{"compound": "AlMoN2", "space_group": "Pmma", "method": "PBEsol", "near-Fermi-level density of states (DOS, window half-width ≈ 0.2 eV) [states/eV per atom]": 0.326}
{"compound": "ZrTiVN3", "space_group": "P3m1", "system": "(0001)-plane biaxial strain: +0.8%", "method": "LDA", "near-Fermi-level density of states (DOS, window half-width ≈ 0.2 eV) [states/eV per atom]": 0.537}
{"compound": "W2Mo5", "space_group": "I4/mmm", "method": "HSE12s", "near-Fermi-level density of states (DOS, window half-width ≈ 0.2 eV) [states/eV per atom]": 0.418}
{"compound": "Ni5Sn2", "space_group": "P4/mmm", "method": "optB86b-vdW", "near-Fermi-level density of states (DOS, window half-width ≈ 0.2 eV) [states/eV per atom]": 0.441}
{"compound": "Fe3SnCd2", "space_group": "P4/mmm", "method": "PBEsol", "near-Fermi-level density of states (DOS, window half-width ≈ 0.2 eV) [states/eV per atom]": 1.173, "electron spin polarization in an energy window around E_F [%]": -64.17, "maximum local spin moment [μB]": 2.646, "M_orb for the most magnetic atomic species [μB]": 0.098}
{"compound": "Gd2C", "space_group": "R-3m", "system": "uniaxial strain ε = -3% along [0001]", "method": "PBEsol", "near-Fermi-level density of states (DOS, window half-width ≈ 0.2 eV) [states/eV per atom]": 0.615, "average band velocity magnitude at E_F [10⁵ m/s]": 2.962, "electron spin polarization in an energy window around E_F [%]": -7.15, "maximum local spin moment [μB]": 7.088, "E_strained − E_unstrained [meV/atom]": 3.997, "uniaxial tensile stress (negative in compression) [GPa]": -2.145}
{"compound": "Pd2PtSn4", "space_group": "C2/m", "method": "r2SCAN", "near-Fermi-level density of states (DOS, window half-width ≈ 0.2 eV) [states/eV per atom]": 0.362}
{"compound": "CdO", "space_group": "P63/mmc", "method": "r2SCAN", "near-Fermi-level density of states (DOS, window half-width ≈ 0.2 eV) [states/eV per atom]": 0.152, "average band velocity magnitude at E_F [10⁵ m/s]": 1.899}
{"compound": "Sc2CuO4", "space_group": "I4/mmm", "method": "optB88-vdW", "near-Fermi-level density of states (DOS, window half-width ≈ 0.2 eV) [states/eV per atom]": 0.089}
{"compound": "Pu4SeS3", "space_group": "Pm-3m", "method": "PBEsol", "near-Fermi-level density of states (DOS, window half-width ≈ 0.2 eV) [states/eV per atom]": 3.206, "electron spin polarization in an energy window around E_F [%]": 89.39, "maximum local spin moment [μB]": 4.888}
{"compound": "Co2Cu4Al", "space_group": "C2/m", "system": "-3% biaxial strain parallel to (001), zero out-of-plane strain", "method": "r2SCAN", "near-Fermi-level density of states (DOS, window half-width ≈ 0.2 eV) [states/eV per atom]": 0.604, "electron spin polarization in an energy window around E_F [%]": -49.59, "maximum local spin moment [μB]": 1.380}
{"compound": "BaRu2SiP", "space_group": "I4mm", "method": "PBEsol", "near-Fermi-level density of states (DOS, window half-width ≈ 0.2 eV) [states/eV per atom]": 0.401}
{"compound": "HfZrIr2Co2In2", "space_group": "P-4m2", "system": "-2.4% biaxial strain parallel to (001), zero out-of-plane strain", "method": "r2SCAN", "near-Fermi-level density of states (DOS, window half-width ≈ 0.2 eV) [states/eV per atom]": 0.297, "electron spin polarization in an energy window around E_F [%]": 82.22, "maximum local spin moment [μB]": 1.321, "M_orb for the most magnetic atomic species [μB]": 0.030, "average in-plane stress (σ_xx + σ_yy)/2 (tensile > 0) [GPa]": -10.42}
{"compound": "FePd5", "space_group": "R32", "method": "PBEsol", "near-Fermi-level density of states (DOS, window half-width ≈ 0.2 eV) [states/eV per atom]": 0.858, "electron spin polarization in an energy window around E_F [%]": -49.83, "maximum local spin moment [μB]": 3.276}
{"compound": "Cd3Sn2Se2Te3", "space_group": "C2/m", "method": "r2SCAN+SOC", "near-Fermi-level density of states (DOS, window half-width ≈ 0.2 eV) [states/eV per atom]": 0.086}
{"compound": "Sn3Be2Se3Te2", "space_group": "R3m", "system": "at 4 GPa", "method": "LAK", "near-Fermi-level density of states (DOS, window half-width ≈ 0.2 eV) [states/eV per atom]": 0.284}